First-principles data

compound & symmetry & system & observed & theory & remark & result \\
\hline
B1 RbF (001) surface & - & 14.4 Å thick film & - & PBE & - & mean NN distance 2.840 angstrom; slab thickness between the outermost nuclei 11.49 angstrom; shortest interatomic distance 2.819 angstrom \\
Re$_2$Hf (10-10) surface & P6$_3$/mmc & 13.6 Å thick film & - & MACE-MPA-0 (machine-learned potential) & - & surface energy per unit area 2.65 J/m^2 \\
HgCdSTe & R3m & phosphorus on the sulfur site, on 1 of 7 sublattice sites & - & PBEsol & - & a-axis lattice constant 4.340 angstrom; cell length c 21.60 angstrom; average distance from the dopant site to its 4 nearest neighbors 2.476 angstrom; lattice volume change on a per-atom basis -0.556 % \\
PdNiGeSi & Pm & Bi substituting for Ge (next to 2 Ge, 2 Ni and 4 Pd), 1 in 8 & - & revPBE & - & density of electronic states g(E) within roughly 0.4 eV on either side of the Fermi level 0.315 states/eV per atom \\
Al$_2$In$_3$As$_4$Sb (010) surface & Cm & 4.3 Å thick film & - & PBEsol & - & surface energy per unit area 0.51 J/m^2 \\
TiN (110) surface & - & 6.0 Å thick film & TiN (Fm-3m): work function 3.74 eV & PBE & - & work function Φ 3.30 eV \\
Ta$_3$S$_2$ & Aem2 & niobium on the tantalum site (site 4 of 4), on 1 of 24 sublattice sites & - & PET-OMAD-S+D3(BJ) (machine-learned potential) & - & energy of substitution 0.03 eV \\
2H-SnS2 & P-3m1 & - & - & PBE+D3(BJ) & - & volume 22.4 Å³/atom \\
α-LaC$_2$ & - & barium on the lanthanum site, on 1 of 8 sublattice sites & - & PBEsol & - & energy of substitution 1.48 eV \\
NbTaC (11-20) surface & P3m1 & 4.7 Å thick film & - & PBEsol & - & work function Φ 3.58 eV \\
ordered Sn$_{0.875}$Ge$_{0.125}$ & P-43m & - & - & PBEsol & - & volume 33.5 Å³/atom \\
Al2PAs & P-4m2 & - & - & GFN1-xTB (tight binding) & - & volume 21.4 Å³/atom \\
fluorite-type In$_2$Au (110) surface & - & 11.5 Å thick film & - & PBEsol & - & work function Φ 4.40 eV \\
ordered Ge$_{0.125}$Si$_{0.875}$ & R3m & magnesium on the silicon site (site 1 of 7), on 1 of 28 sublattice sites & - & PBEsol0 & doubtful & M$_{tot}$ per cell 0.500 μ_B; max. atomic spin moment m$_s$ 0.073 μ_B \\
wurtzite ZnS (10-10) surface & - & 6.7 Å thick film & - & PBE & - & mean NN distance 2.272 angstrom; slab thickness between the outermost nuclei 4.798 angstrom; shortest interatomic distance 2.232 angstrom \\
Ca2NI & R-3m & (11-20) surface, 3.8 Å film & - & RPBE & - & ionization energy 3.17 eV \\